At the r2SCAN+rVV10 level, ScCs3Br6 (No. 167) shows a bulk modulus B of 11 GPa. According to r2SCAN+rVV10, the (001) surface of SiS2 (P42/nmc) has a γ_surf of 0.15 J/m². According to r2SCAN+U, CrFeSr2O5 (No. 26) has a bulk modulus B of 130 GPa. According to DFT-r2SCAN, TiZn2Sr4BaN6 (No. 129) has a formation energy from the elements of -0.94 eV/atom. According to DFT-r2SCAN, HfTi4O10 (P-421m) has a volume per atom of 10.8 A^3/atom. At the r2SCAN+rVV10 level, LiKSbH (No. 129) shows a net spin moment of 0.00 μB/atom. At the DFT-r2SCAN level, ZnCuNi4Si7 (No. 74) shows a net spin moment of 0.00 μB/atom. At the DFT-PBEsol level, In4Tl2AuCs2 (No. 139) shows a formation energy from the elements of -0.17 eV/atom. At the r2SCAN+rVV10 level, SnCaAs2 (10-14) (No. 166) shows a γ_surf of 0.50 J/m². At the DFT-r2SCAN level, the (10-11) surface of Tl7Pb15Bi5O (R3m) shows an adsorption energy of the undissociated H2O molecule with the r²SCAN meta-GGA of -0.35 eV. According to DFT-r2SCAN, ordered YGe0.5Si0.5 (No. 11) has a volume per atom of 22.2 A^3/atom. According to DFT-r2SCAN, CmGe26Si26P (No. 160) has a formation energy from the elements of 0.04 eV/atom.